First-principles data

When Bi_Ge in monoclinic CaGeP₂O₈ (space group C2/c, No. 15) (1 in 4) is calculated with r2SCAN meta-GGA, the net spin moment of the cell is 1 μB and the largest spin moment on one atom is 0.163 μB.

When Zn_Li in cation-ordered rock-salt Li₃NbO₄ (1 in 12) is calculated with AM05, the net spin moment of the cell is 1 μB and the largest spin moment on one atom is 0.549 μB.

We ran DFT-LDA on P_In in TlSe-type InGaTe₂ (1 in 8) (remark: doubtful: the moment doesn't fit the electron count, so bands are partly filled on this k-mesh) and found that its net spin moment of the cell is 1.522 μB and its largest spin moment on one atom is 0.366 μB.

We ran DFT-LDA on N_S (next to 3 Mo) in rhombohedral WMoS₂Te₂ (space group R3m, No. 160) (1 in 8) (remark: doubtful: the moment doesn't fit the electron count, so bands are partly filled on this k-mesh) and found that its net spin moment of the cell is 0.556 μB and its largest spin moment on one atom is 0.100 μB.

When Ge_B (site 1 of 6) in orthorhombic B₈N₃P₄As (space group Pmm2, No. 25) (1 in 32) is calculated with DFT (PBEsol) (remark: doubtful), the net spin moment of the cell is 0.333 μB and the largest spin moment on one atom is 0.050 μB.

When V_P⁰ (site 3 of 5) in trigonal In₂Al₆P₅As₃ (space group P3m1, No. 156) (48-atom cell) is calculated with DFT (PBEsol) (remark: doubtful: the moment doesn't fit the electron count, so bands are partly filled on this k-mesh), the net spin moment of the cell is 0.501 μB and the largest spin moment on one atom is 0.045 μB.

When Mg_Ag in monoclinic AgC₄N₃ (space group Cm, No. 8) (1 in 4) is calculated with r2SCAN+D3(BJ) (remark: doubtful), the net spin moment of the cell is 0.332 μB and the largest spin moment on one atom is 0.050 μB.

When Feᵢ⁰ in orthorhombic FeCl₄ (space group Cmmm, No. 65) (30-atom cell) is calculated with r2SCAN+rVV10 (remark: doubtful: the moment doesn't fit the electron count, so bands are partly filled on this k-mesh), the net spin moment of the cell is 4.862 μB and the largest spin moment on one atom is 3.978 μB.